Simulation summary

Within Vashishta (force field), beta-tridymite SiO2 in P63/mmc (+2.25% shear strain between [0001] and [1-100]) is found to have a strain energy Es of 0.565 meV per atom and a shear stress component of 0.466 GPa.
A sheet of GeBiSbTe4 was studied in HSE06@PBE (remark: doubtful), where its ionisation energy equals 5.30 eV.